DFT results

- HfO2 (space group P42/nmc): PBEsol (remark: doubtful: it includes the strain energy of another functional's geometry) energy relative to the fluorite structure -22.41 meV/atom
- Pb$_2$Zr$_2$SSe$_5$ (space group #38): LDA (remark: doubtful: it includes the strain energy of another functional's geometry) formation energy -0.82 eV/atom
- 1T-palladium ditelluride, +2.25% shear, axes [1$\bar{1}$00] and [0001]: PBEsol density of states within about 0.2 eV of the Fermi level 0.484 states/eV per atom, energy relative to the unstrained cell 0.724 meV/atom, shear stress 0.523 GPa
- Sc$_2$GeSiO$_7$ (space group #8): r²SCAN+D3(BJ)-ATM (remark: doubtful) hole mass (harmonic mean over directions) 2.989 m_e